cubic Ba-Sr-Ag-Bi compound BaSrAgBi in F-43m, no. 216 ((111) in-plane biaxial strain of -2%) was studied in HSE06 hybrid DFT, where its atomic volume equals 34.5 A^3/atom.

tetragonal ordered AlP0.5As0.5 in P4/mmm, no. 123 was studied in DFT (PBEsol), where its K0 equals 99 GPa.

orthorhombic Ta-W compound Ta11W in Cmmm, no. 65 was studied in N12, where its DOS within ~0.4 eV of EF equals 1.198 states/eV per atom.

cubic aluminum sulfide Al3S4 in Fd-3m, no. 227 was studied in r²SCAN+D4, where its formation energy per atom equals -1.13 eV per atom.

Cu2V2Se3S3 in Pm (-1.5% uniaxial strain along [001]) was studied in PBEsol+DMFT, where its max. long-lived d moment (PM state) equals 0.365 μB, its maximum short-time (τ = 0) d-shell moment equals 1.857 μB and its mass enhancement m*/m equals 1.232.

Within LAK, SrAg6F8 in R-3 (remark: doubtful: it includes the strain energy of another functional's geometry) is found to have a formation energy per atom of -1.94 eV per atom.

HRhS2 in Pmn21 was studied in HSE06+D3, where its lattice parameter a equals 3.524 Å, its lattice constant b equals 7.802 Å, its length of lattice vector c equals 4.591 Å, its density equals 4.422 g/cm^3, its average nearest-neighbor distance ⟨dNN⟩ equals 1.841 Å and its min. Rh–1NN distance equals 2.340 Å.

orthorhombic barium strontium iron oxide BaSr2FeO5 in Immm, no. 71 (AFM stacking of FM (110) layers) was studied in DFT (PBEsol) (remark: doubtful), where its magnetic moment equals 0.03 Bohr magnetons per atom.

Within SevenNet-l3i5 (machine-learned potential), Fe9Al8In4 in P1 (+0.75% biaxial strain in the (100) plane) is found to have an atomic volume of 15.1 A^3/atom.

Within PET-OMat-S (machine-learned potential), trigonal Co-Au-Cu-In compound CoAu2CuIn2 in P3m1, no. 156 (remark: without LO-TO splitting) is found to have a highest Γ-point phonon frequency of 158 cm⁻¹.

Within r2SCAN meta-GGA, LaCN2F in Cmcm is found to have a formation energy per atom of -1.96 eV per atom.

cubic Hf-Pd-Ni-Al compound HfPdNiAl in F-43m, no. 216 (using the HfPdAuAl cell parameters) was studied in MS-PBEl, where its DOS within ~0.2 eV of EF equals 0.675 states/eV per atom, its ⟨vF⟩ equals 4.357 10⁵ m/s and its largest local spin magnetic moment μ_spin equals 0.000 μB.